DFT results

We ran r²SCAN on a neutral Y-on-Sc antisite in ScGaYAlN4 (space group Pm) (32-atom cell, from the pure elements) and found that its defect formation energy is 0.49 eV.

When a neutral Mg-on-Zn antisite (site 1 of 4) in Mg3Zn5O8 (space group Cm) (32-atom cell, from the pure elements) is calculated with GGA-PBE, the defect formation energy is -2.40 eV.

When a neutral V(Li) center (site 1 of 4) in tetragonal Li12WMoN8 (space group P-4m2) (44-atom supercell, elemental reference states) is calculated with PET-OMat-S (machine-learned potential), the defect formation energy is 2.35 eV.

When a neutral V(Al) center in orthorhombic ScAlN2 (space group Cmmm) (biaxial ε_∥ = +1.6% in (110) ({100} in cubic indices), 32 atoms/cell, μ_i from the pure elements) is calculated with r²SCAN+rVV10 (remark: doubtful: it includes the strain energy of another functional's geometry), the defect formation energy is 6.73 eV.

When a neutral V(In) center (site 2 of 2) in monoclinic In2Al3As5 (space group Cm) (30-atom supercell, elemental reference states) is calculated with PBE+D3 (remark: doubtful: it includes the strain energy of another functional's geometry), the defect formation energy is 2.63 eV.

When a neutral Zn(Mg) center (site 2 of 2) in rhombohedral Mg3ZnO4 (space group R-3m) (32-atom supercell, elemental reference states) is calculated with AM05 (remark: doubtful: it includes the strain energy of another functional's geometry), the defect formation energy is 2.60 eV.

We ran LAK on a neutral Hf vacancy in C49 HfSi2 (space group Cmcm) (30-atom cell, Hf-rich) (remark: doubtful: it includes the strain energy of another functional's geometry) and found that its defect formation energy is 2.88 eV.

We ran GGA-PBE on a neutral Sc(Ta) center in hexagonal ScTaInC (space group P63mc) (referenced to the elemental phases, 32 atoms per supercell, biaxial ε_∥ = +0.8% in (0001)) (remark: doubtful: it includes the strain energy of another functional's geometry) and found that its defect formation energy is -0.03 eV.

When a neutral Zr vacancy in ZrO2 (space group P42/nmc) (24-atom cell, O-rich) is calculated with rSCAN (remark: doubtful: it includes the strain energy of another functional's geometry), the defect formation energy is 5.62 eV.

We ran LDA on a neutral As(Mo) center in monoclinic WMoP3As (space group Cm) (36-atom supercell, elemental reference states) (remark: doubtful: it includes the strain energy of another functional's geometry) and found that its defect formation energy is 3.74 eV.

We ran PET-OMAD-S (machine-learned potential) on a neutral V(Cu) center in L12 Cu3Ag (space group Pm-3m) (32-atom host supercell, Ag-rich regime) and found that its defect formation energy is 1.04 eV.

We ran GGA-PBE on a neutral V(As) center (site 2 of 4) in monoclinic AgCu3As4S4 (space group Pm) (24-atom supercell, elemental reference states) (remark: doubtful: it includes the strain energy of another functional's geometry) and found that its defect formation energy is 0.85 eV.

We ran r²SCAN+rVV10 on a neutral Si interstitial in SnSi4Ge5 (space group I-4m2) (30-atom cell, from the pure elements) and found that its defect formation energy is 4.21 eV.

When a neutral As(Ag) center in hexagonal SrAgAs (space group P63/mmc) (24-atom supercell, elemental reference states) is calculated with r²SCAN, the defect formation energy is 0.75 eV.

We ran GGA-PBE on a neutral V(Pt) center in C15 NaPt2 (24-atom host supercell, Pt-rich regime) and found that its defect formation energy is 1.65 eV.

When a neutral V(Sn) center in cubic Rh2CdSn (space group Fm-3m) (32-atom supercell, elemental reference states) is calculated with GGA-PBEsol, the defect formation energy is 2.44 eV.

We ran r²SCAN on a neutral Ta vacancy in AlTaO4 (space group P2/c) (24-atom cell, from the pure elements) (remark: doubtful: it includes the strain energy of another functional's geometry) and found that its defect formation energy is 17.93 eV.

We ran GGA-PBEsol on a neutral V(S) center (next to 3 Ta) in hexagonal TaMoS4 (space group P-6m2) (24-atom supercell, elemental reference states) (remark: doubtful: it includes the strain energy of another functional's geometry) and found that its defect formation energy is 3.01 eV.

When a neutral Ti-on-Si antisite (next to 4 Pd, 4 Si and 3 Ti) in TiPdSi2 (space group Pmn21) (32-atom cell, from the pure elements) is calculated with r²SCAN (remark: doubtful: it includes the strain energy of another functional's geometry), the defect formation energy is -0.50 eV.

When a neutral Se vacancy in a sheet of GaSe (36-atom cell, Se-rich) is calculated with SevenNet-l3i5 (machine-learned potential), the defect formation energy is 2.07 eV.

When a neutral V(Mo) center (site 2 of 2) in δ-molybdenum mononitride (space group P63mc) (32-atom host supercell, Mo-rich regime) is calculated with PET-OMat-S (machine-learned potential), the defect formation energy is 1.27 eV.

We ran PET-OMAD-S (machine-learned potential) on a neutral Zn vacancy in AuZn (space group P63/mmc) (32-atom cell, Au-rich) and found that its defect formation energy is 0.82 eV.

We ran GGA-PBEsol on a neutral V(Sc) center in trigonal ScGaN2 (space group P3m1) (36-atom supercell, elemental reference states) (remark: doubtful: the run may have ended in a false, metastable or unconverged electronic or spin state) and found that its defect formation energy is 10.29 eV.

We ran rev-vdW-DF2 on a neutral V(Mo) center in trigonal WMoSTe3 (space group P3m1) (24-atom supercell, elemental reference states) and found that its defect formation energy is 2.84 eV.

When a neutral Mo(W) center (site 3 of 3) in trigonal W3MoS2Se6 (space group P3m1) (36-atom supercell, elemental reference states) is calculated with PET-OMAD-S+D3(BJ) (machine-learned potential), the defect formation energy is -0.31 eV.

When a neutral V(O) center in ferroelectric sodium nitrite (32-atom supercell, elemental reference states) is calculated with SevenNet-l3i5 (machine-learned potential), the defect formation energy is 2.69 eV.

We ran GGA-PBEsol on a neutral V(Si) center (site 1 of 2) in monoclinic SiO2 (silicon dioxide) (space group P21) (36-atom host supercell, O-rich regime) and found that its defect formation energy is 7.36 eV.

When a neutral V(Hf) center in orthorhombic HfZrTiN3 (space group Imm2) (30-atom supercell, elemental reference states) is calculated with GGA-PBEsol, the defect formation energy is 3.01 eV.

We ran GGA-PBE on a neutral Ga(Sb) center (site 2 of 2) in monoclinic Ga5P2AsSb2 (space group Cm) (30-atom supercell, elemental reference states) (remark: doubtful: it includes the strain energy of another functional's geometry) and found that its defect formation energy is 0.95 eV.

When a neutral V(S) center (next to 3 Ta) in hexagonal TaWS4 (space group P-6m2) (24-atom supercell, elemental reference states) is calculated with PET-MAD-S 1.6 (machine-learned potential) (remark: doubtful: it includes the strain energy of another functional's geometry), the defect formation energy is 3.29 eV.

We ran LDA on a neutral S vacancy (site 3 of 4) in GeSb2S4 (space group R3m) (28-atom cell, from the pure elements) (remark: doubtful: it includes the strain energy of another functional's geometry) and found that its defect formation energy is 2.28 eV.

We ran PBE+D3 on a neutral Si vacancy (site 5 of 5) in GeSi5C2 (space group Pmm2) (32-atom cell, from the pure elements) (remark: doubtful: it includes the strain energy of another functional's geometry) and found that its defect formation energy is 2.83 eV.